Computed values

Q: What does HSEsol give for RaAlInTe4 (space group I222)?
A: The calculated smallest direct gap is 2.176 eV.

Q: What does DD-PBE0 give for SiSe2 (silicon diselenide) (space group Ibam) (on the lattice of SiS2)?
A: The calculated smallest direct gap is 3.262 eV.

Q: What does HSE06+D3(BJ) give for BiSbTe3 (space group P2/m)?
A: The calculated smallest direct gap is 0.377 eV.

Task: estimate the r2SCAN result for B3 beryllium telluride (+2.4% biaxial strain in the (110) plane, other dimensions held).
Answer: calculated smallest direct gap 3.760 eV
Experiment gives unstrained BeTe (F-43m) a smallest direct gap of 4.1 eV (298 K).

Q: What does r²SCANh+SOC give for ordered Mg0.25Zn0.75Se0.5Te0.5 (space group P3m1) (at 8 GPa)?
A: The calculated smallest direct gap is 1.832 eV.

Q: What does GLLB-SC give for solid hydrogen peroxide (HO) (space group P4_12_12) (at 6 GPa)?
A: The calculated smallest direct gap is 8.030 eV.

Task: estimate the HSE06 result for RbBiSTe (space group R3m).
Answer: calculated smallest direct gap 2.075 eV

Task: estimate the WC result for ZnO (zinc oxide) (+3% shear strain between [1-100] and [11-20]).
Answer: calculated smallest direct gap 0.661 eV
As measured, unstrained ZnO (P63mc) has a band gap of 3.2 eV (300 K).